DFT results

At the DFT-r2SCAN level, Y2SbTe (Imma) shows a theoretical density of 5.981 g/cm^3, a mean NN distance of 3.068 Å, an a of 8.749 Å, a lattice parameter b of 12.38 Å and a lattice parameter c of 8.756 Å. According to DFT-r2SCAN, ordered Al1.5Ga0.5Se3 (Cm, No. 8) ((001) in-plane biaxial strain of +1.5%) has a V/N of 28.5 Å³ per atom. At the Stillinger-Weber (force field) level, Zn7STe6 (I-4m2, No. 119) shows a C44 of 26.48 GPa, a Poisson's ratio νH in the Hill approximation of 0.330, a longitudinal sound speed in the polycrystalline material of 4.057 km/s, a speed of sound (shear waves, polycrystal) of 2.044 km/s and a θD from elastic constants of 227.3 K. At the PET-OMat-S (machine-learned potential) level, NiPtCo (P3m1, No. 156) ((11-20) in-plane biaxial strain of -1.5%) shows a V/N of 12.5 Å³ per atom. According to r²SCAN-L, stannite SnHgCu2S4 ((001) in-plane biaxial strain of -1%) has a V/N of 21.5 Å³ per atom. At the DFT-PBEsol level, Hf2PbSrO6 (Imm2, No. 44) ((100) in-plane biaxial strain of -1.5%) shows a median photon energy of the optical transitions of 6.888 eV, a strain energy of 7.092 meV/atom and an average in-plane normal stress (+ tensile, − compressive) of -5.468 GPa. At the rVV10 level, CH4N2Se (P-42_1m, No. 113) ((001) in-plane biaxial strain of +3%) (remark: doubtful) shows a reciprocal of the direction-averaged inverse hole effective mass of 2.239 m0. At the M06-SX level, PtIrBaO6 (P312, No. 149) shows a calculated electronic band gap of 1.46 eV. According to PET-OMat-S (machine-learned potential), AgCuMgI4 (Ama2, No. 40) has a V/N of 36.4 Å³ per atom. At the MACE-MPA-0 (machine-learned potential) level, CdYAsO (P4/nmm, No. 129) shows a GH of 16.62 GPa, a Hill-averaged Young's modulus of 46.24 GPa, a C11 of 132.6 GPa, a C12 of 50.73 GPa, a C13 of 46.76 GPa and a C33 of 93.62 GPa. According to PET-MAD-S 1.6 (machine-learned potential), SnHg2S2Te (I4/mmm, No. 139) (4.5 GPa) has a V/N of 23.4 Å³ per atom. At the DFT-HSE06 level, NbAuN2 (R-3m, No. 166) shows a calculated electronic band gap of 0.75 eV. At the DFT-r2SCAN level, GaInSSe (Pmn2_1, No. 31) shows a V/N of 24.4 Å³ per atom. At the r²SCAN+rVV10 level, ordered Ge0.5Si0.5C (R3m, No. 160) (3 GPa) shows a density of states N(E) averaged over approximately EF ± 0.2 eV of 0.164 states/eV per atom. At the DFT-HSE06 level, Co3Pt2Ni (P3m1) shows an E_form of -0.24 eV atom⁻¹. According to HSE12, Cr3C2 (Cmcm, No. 63) ((001) in-plane biaxial strain of +2%) has a density of states N(E) averaged over approximately EF ± 0.2 eV of 0.382 states/eV per atom.